- BaMo3O10 (barium trimolybdate) [P2_1/c], hole transport: HSE06+SOC (remark: The holes are so heavy that they may hop rather than move in bands, which the calculation assumes) Seebeck coefficient at 300 K (doping 1e+18 per cm³) 776 μV/K, Seebeck coefficient at 300 K (doping 1e+19 per cm³) 578 μV/K, Seebeck coefficient at 300 K (doping 1e+20 per cm³) 379 μV/K, Seebeck coefficient at 300 K (doping 1e+21 per cm³) 181 μV/K
- half-Heusler NdPdBi: r2SCAN+rVV10 and r2SCAN (remark: signs depend on the cell's orientation) piezoelectric stress coefficient (e14) 0.28 C/m²
- Ba3SnO5 [I4/mcm], hole transport: HSE06+SOC Seebeck coefficient at 300 K (doping 1e+18 per cm³) 735 μV/K, Seebeck coefficient at 300 K (doping 1e+19 per cm³) 537 μV/K, Seebeck coefficient at 300 K (doping 1e+20 per cm³) 340 μV/K, Seebeck coefficient at 300 K (doping 1e+21 per cm³) 154 μV/K
- AlPS4 (aluminum thiophosphate) [P-42c], hole transport: HSE06+SOC Seebeck coefficient at 300 K (doping 1e+18 per cm³) 546 μV/K, Seebeck coefficient at 300 K (doping 1e+19 per cm³) 350 μV/K, Seebeck coefficient at 300 K (doping 1e+20 per cm³) 179 μV/K, Seebeck coefficient at 300 K (doping 1e+21 per cm³) 84 μV/K